Calculated properties

- SrBi2O4 (C2/m), Mg substituting for Bi (site 2 of 2), 1 in 8: vdW-DF-cx net spin moment of the cell 0.999 μB, largest spin moment on one atom 0.585 μB
- V4Ni5 (I4/mmm), Zn substituting for Ni (next to 8 Ni and 4 V), 1 in 15: BEEF-vdW (remark: doubtful: it includes the strain energy of another functional's geometry) substitution energy 0.24 eV
- Cl2H2MnO (Pnma, no. 62), (100) surface plane, 8.9-Å-thick slab: N12 electron affinity 3.99 eV
- H5K3Mn (I4/mcm, no. 140), neutral vacant hydrogen site (1-fold site), 36 atoms/cell: DD-RSH-CAM (remark: not the ground state) computed widest gap near the Fermi level 2.524 eV, computed gap between filled and empty levels 2.317 eV, net spin moment of the cell 19 μB, largest spin moment on one atom 3.955 μB
- Fe4Ni5Pd4, (100)-oriented film, with a thickness of about 9 Å, orientation given in the ordered crystal's own axes: OFR2 net moment 1.32 μB/atom
- Co3MoRh3Ta (P-6m2, no. 187), neutral molybdenum-on-cobalt antisite defect, 24-atom cell, μ_i = μ_i(pure element): DFT-r2SCAN defect formation energy 0.63 eV
- As2Ga5P2Sb2Sn (Cm, no. 8), widely separated impurity pair: DFT-r2SCAN lattice constant a 11.49 Å, lattice constant b 8.489 Å, lattice constant c 13.62 Å, shortest distance between the two Sn atoms 5.724 Å
- MoNbZr (Imma, no. 74), neutral niobium-on-zirconium antisite defect, 36 atoms/cell: DFT-PBEsol density of states within about 0.4 eV of the Fermi level 0.991 states/eV per atom
- AlGaSe3, atomically thin sheet: BEEF-vdW ionization energy 6.37 eV
- La2PdRu (Fm-3m, no. 225), (110) surface plane, 12.6-Å-thick slab: mBEEF (remark: doubtful: it includes the strain energy of another functional's geometry) surface energy 0.72 J/m2
- Sc2MnRh3 (P-3m1), (10-10) surface, 11.5 Å film: DFT-r2SCAN net moment 0.80 μB/atom
- HfMoN3Zr (P6_3mc, no. 186): r2SCAN+SOC density of states within about 0.4 eV of the Fermi level 0.461 states/eV per atom
- HgSSe2Zn2 (Cm, no. 8), neutral vacant sulfur site, 36 atoms/cell: DD-r2SCANH computed widest gap near the Fermi level 2.037 eV, computed gap between filled and empty levels 2.037 eV
- AlIrRuZr (F-43m, no. 216), (110) surface plane, 4.4-Å-thick slab: DFT-PBEsol work function 4.28 eV
- C3Si2Ti (P3m1, no. 156), (11-20) surface plane, 4.7-Å-thick slab: DFT-HSE06 ionization energy 4.85 eV
- Au3InZr4 (P4/mmm, no. 123), neutral zirconium-on-indium antisite defect, 32 atoms/cell: DFT-r2SCAN mean outward shift of the defect site's first shell of neighbours 0.005 Å, largest shift of a host atom 0.035 Å